Calculated properties

At the r2SCAN with semicore states level, an O atom (bonded to 3 Ga at 1.81 to 2.04 Å) in amorphous oxide with a metal composition of In:Ga:Zn = 1:4:1 (defect-free, melt-quenched sample 7) (remark: such values missed their lab check; a learned potential made the glass) shows a ¹⁷O NMR quadrupolar coupling parameter C_Q of -5.00 MHz.
According to rev-vdW-DF2, the band of the O-H stretch of hydrogen-bonded OH bonded to Si (the higher in wavenumber of 2 such; one mode per cell) at the reacting site after the step O-Hf(C5H5)(NMe2)2* → O-HfH(C5H5)(NMe2)* + MeN=CH2 (earlier: HfCp(NMe2)3 binds at O-H and loses NMe2 as HNMe2) on α-cristobalite SiO2(101) with a single-silanol density of 4.9 nm⁻² (1.6 nm² surface cell) (remark: not checked against measurements; the product may have lower forms) has an absolute IR intensity A per cell (E-field perpendicular to the surface) of 240 km/mol.
At the LAK on r2SCAN geometries level, an O atom (bonded to 3 In and 1 Ga; 3.42 Å from the defect) at an O vacancy holding one H (charge -1; as H on metal; the missing O was bonded to 2 In and 2 Zn; nearest metals In at 1.6 Å, In at 2.0 Å, Zn at 2.1 Å, Zn at 3.2 Å and Zn at 3.5 Å) in amorphous oxide with a metal composition of In:Ga:Zn = 5:1:3 (remark: such values missed their lab check; a learned potential made the glass; metals trap two of the electrons, and in HSE06 such forms are almost never as stable as charge +1) shows a ¹⁷O NMR quadrupolar coupling parameter C_Q of -2.67 MHz.
According to r2SCAN on r2SCAN+rVV10 geometries, a vacuum-separated HfO2 (101) slab containing 4 cation planes and constructed from the non-centrosymmetric orthorhombic structure (space group Pca2_1) (c-axis polarization, per 36 Å² cell: 1 extra F⁻ on the positive side, 1 F in place of O on the negative side) (remark: not checked against measurements; the bare film is only metastable) has a surface charge-pair formation energy E_f with respect to the clean film (per pair, HF in, H2O out, favorable if negative) of -3.755 eV.
According to HSE06//r2SCAN+rVV10, a single Ni adatom on Si(100)-(2×1), with one OH and one H on each dimer, and every OH on the same side of the row (remark: the same calculation in r2SCAN+rVV10 missed its lab check on barriers; it lies within the top layers, so is no ordinary adatom; the saddle lies beneath the surface) has a ΔE_hop, easy direction of 0.722 eV.
According to r2SCAN on r2SCAN+rVV10 geometries, a surface O atom (bonded to H and 2 Mo; donating an H bond to O; 0.5 Å above the adsorbate-free surface's top heavy atom) beside reacted BuPO3H2 (split into C4H10O3P (on Mo) and H (on O)) on Mo(110)-(2×1)-O (θ = 1/2, 3-fold hollow sites) (surface coverage 0.55 nm⁻²) (remark: other products may be lower) has a Bader atomic charge q(O) in the electronic ground state of -1.23 e and a Bader atomic charge q(O) in the core-hole final state, hole charge counted of -0.82 e.
According to PBEsol + Landauer transport, the W-on-Al substitutional defect at a CsCl-type RuAl Σ5 (210)[001] symmetric tilt CSL boundary (with 0.84 solute atoms per square nanometre) (remark: the same calculation in r2SCAN missed its lab check on pure metals' clean boundaries; the solute hardly binds there; the solute's site lies off the boundary plane; may not be converged) has a change in specific resistance relative to the clean grain boundary of 0.14 fΩ m², an areal resistance of 1.84 fΩ m², a 1 − T̄ (T̄ = mean electron transmission probability) of 71.1 % and a Landauer G/A of 0.3865 ×10¹⁵ S/m².
At the PBEsol on r2SCAN+rVV10 geometries level, a ferroelectric Pca2_1 HfO2(001) film sandwiched between Ti-terminated TiN(111) electrodes under short-circuit conditions (8 cation planes thick, rock-salt TiN strained to fit the film, abrupt single-domain model, polarization counted from cubic fluorite, with 1/2 F added for each outermost cation at its top interface, polarized toward the top interface) (remark: not checked against measurements) shows an out-of-plane electric field E_film (negative if opposed to the polarization P) of -1.3 MV/cm.
At the r2SCAN ΔSCF level, the nearest metal to an H on metal at an O vacancy holding one H (charge +1) in amorphous oxide with a metal composition of In:Ga:Zn = 5:1:6 (remark: not checked against measurements; a learned potential made the glass; some sites include a lasting rearrangement of the glass) shows a dispersion (1 s.d.) of indium 3d core-level shifts among the 7 such sites occupied by indium of 0.11 eV and a dispersion (1 s.d.) of zinc 2p core-level shifts among the 8 such sites occupied by zinc of 0.12 eV.
According to DFT (r2SCAN), F_O–Zn_Ga in β-gallium(III) oxide (charge 0, on the O site with 3 Ga at 1.84 to 1.94 Å and the Ga site with 4 O at 1.84 to 1.87 Å, atom: O with 2 Ga at 1.81 to 1.88 Å and 1 Zn at 1.87 Å, 1.9 Å from the defect) has a ground-state q_Bader(O) of -1.29 e and a change in O Bader charge relative to the perfect crystal of 0.01 e.
At the HSE06 on r2SCAN geometries level, an O atom (bonded to 2 Ga; to 2 Ga and 1 Zn without the defect; 3.51 Å from the defect) at an O vacancy (charge +2; the missing O was bonded to 1 In, 1 Ga and 2 Zn; nearest metals Zn at 1.5 Å, Ga at 2.3 Å, In at 2.4 Å, Ga at 3.2 Å and Zn at 3.3 Å) in low-density non-crystalline InGaZnO4 (mass density 5.53 g/cm³) (remark: such values missed their lab check; a learned potential made the glass) shows a ¹⁷O NMR quadrupolar coupling parameter C_Q of 4.86 MHz.
According to r2SCAN-D4//ωB97X-D3(BJ), the product complex of the gas-phase protolysis NiCp2 + HBr → NiCpBr + CpH (triplet spin state) (remark: not checked against measurements) has an enthalpy relative to the separated reactants at 298 K of -35.9 kJ/mol.
At the PBEsol ΔSCF on r2SCAN geometries level, P_Si–V_Zr in zircon (ZrSiO4) (charge -1, atom: Zr with 7 O at 2.08 to 2.22 Å, 3.5 Å from the defect) (remark: such values missed their lab check, which had only other elements) shows a Zr 3d core-level shift relative to the perfect crystal of -0.06 eV.
At the DFT (r2SCAN) level, an ordered alloy with C on 1 of 8 P sites in indium(III) phosphide in F-43m (electrically neutral F-43m cell of In8P7C, shear loading along [11-2] on (111), fully relaxed apart from the imposed shear) shows a strain energy at 21% shear strain of 65.1 meV per atom, a strain energy at 24.5% shear strain of 85.7 meV per atom, a strain energy at 28% shear strain of 107.8 meV per atom, a strain energy at 31.5% shear strain of 131.2 meV per atom, a strain energy at 35% shear strain of 155.3 meV per atom and a strain energy at 36.8% shear strain of 167.6 meV per atom.
According to RPBE on rescaled r2SCAN geometries, the Ni-P pair (Ni on Cu's site and P on Cu's site) in copper in Fm-3m (supercell, N_sites = 108) (remark: not checked against measurements; may not be converged with the k-mesh; only an order of magnitude, with no vibrational entropy) has a log10 of the equilibrium association constant K = [XY]/([X][Y]) in dilute solution at 100 °C (pair and free-solute concentrations per host atom) of 2.9 and a log10 of the equilibrium association constant K = [XY]/([X][Y]) in dilute solution at 400 °C (pair and free-solute concentrations per host atom) of 2.2.
At the binary-encounter-Bethe (BEB) theory on G0W0 levels//ωB97X-D3(BJ) level, gaseous AlMe2(NHtBu) (name: (tert-butylamido)dimethylaluminium) (remark: not checked against measurements) shows an electron-impact TICS at 70 eV of 24.2 Å², an electron-impact TICS at 100 eV of 23.3 Å², an electron-impact TICS at 200 eV of 18.1 Å², an electron-impact TICS at 500 eV of 10.4 Å² and an electron-impact TICS at 1000 eV of 6.28 Å².
According to DFT (r2SCAN), an In atom (bonded to 5 O; 3.33 Å from the defect) at interstitial H (charge +1; as a hydroxyl; nearest metals In at 2.5 Å, In at 2.6 Å, Ga at 2.6 Å, In at 3.0 Å and In at 3.3 Å) in amorphous In-Ga-O with In:Ga = 2:1 (remark: such values missed their lab check, which had only other elements; a learned potential made the glass) has a ¹¹⁵In nuclear quadrupole coupling constant (C_Q) of -212 MHz and an asymmetry parameter η of the electric field gradient tensor of 0.58.
At the r2SCAN+rVV10 level, a parallel bilayer of H-WTe2 on HfS2 in AbC AbA stacking (site order bottom to top, uppercase = anion, coherently strained layers) (remark: not checked against measurements; rough, as the gap is nearly or fully closed) shows an Ev(K) vs. top-surface vacuum level of -4.925 eV, a fraction of the VBM state localized on layer 1 from the bottom of 0.00 %, a fraction of the VBM state localized on layer 2 from the bottom of 100 %, a M-point conduction-band minimum (CBM) measured from the upper-surface vacuum level of -4.904 eV, a fraction of the CBM probability density in layer 1 from the bottom of 98 % and a fraction of the CBM probability density in layer 2 from the bottom of 2 %.
According to r2SCAN+rVV10, a gain peak (mostly the C-H stretch of CH3 bonded to N; the 2nd highest in wavenumber of 3 such) in the infrared difference spectrum (after less before, reacting groups only, field normal to the surface, 20 cm-1 line width) of the step Ti(NMe2)4 → Ti(NMe2)3* + NMe2* on Ru(0001) surface with a (2×2) overlayer of O in hcp hollows at 0.25 ML coverage (1.0 nm² surface cell) (remark: such values missed their lab check in r2SCAN+rVV10; the product may have lower forms) has a harmonic frequency of 2756 cm⁻¹.
According to HISS, interstitial hydrogen near the interface between SiO2 and Si(111) (site in a-SiO2 at 0.1 Å from interface no. 1, coordinated by 2 Si in the +1 state and by 1 Si in the -1 state) (remark: one site in one model; the same calculation in HSE06 missed its lab check) has an effective correlation energy U_eff at charge state 0 of 0.14 eV.
At the harmonic transition-state theory on RPBE//rev-vdW-DF2 level, BH2OC(CH3)(CHC(CH3)(O))* → BH2* + acac* on Rh(211) (acac: acetylacetonate) (remark: a lower, chelated state may have been missed) shows a log₁₀ of the forward rate constant kf (s⁻¹) at 200 °C of 6.4, a log₁₀ of the forward rate constant kf (s⁻¹) at 300 °C of 7.6 and a log₁₀ of the forward rate constant kf (s⁻¹) at 400 °C of 8.5.
According to DFT (r2SCAN), F_N–V_Ga in wurtzite gallium(III) nitride (lowest-energy structure taken separately for each charge) (remark: the spin is unsure; not checked against measurements) has a transition level ε(+1/0) measured from the VBM of 0.68 eV, a pressure derivative of the (+1/0) level position above the valence-band maximum of -5 meV/GPa and a pressure derivative of the (+1/0) level depth below the conduction-band minimum of 41 meV/GPa.
At the hybrid DFT (HSE06) level, Ga_Al–V_O in α-aluminum oxide (M_tot = 0 μ_B at q = 0, M_tot = 1 μ_B at q = -1) (remark: such energies were too low in their lab check) shows a vertical absorption energy for exciting an electron from the defect at charge -1 to the conduction band of 2.56 eV and a vertical emission energy for radiative capture of a hole by the defect in charge state -1 of 5.55 eV.
At the PBEsol on HSE06 geometries level, Ir on Zr's site in monoclinic ZrO2 in P21/c (charge -2, spin 1/2, about C1 symmetry) (remark: this charge is never the stable one) shows a total spin population on the Ir atoms of 0.75 electrons, a total spin population on the O atoms of 0.24 electrons and a total spin population on the Zr atoms of 0.01 electrons.